Simulation summary

W2B3 (Imm2), (100) surface, 6.1 Å film by HSE => theoretical energy band gap 0.00 eV
hexagonal Cd₃SSe₂ (P6₃mc, No. 186), (10-10) slab, 3.7 Å slab by HSE => theoretical energy band gap 2.64 eV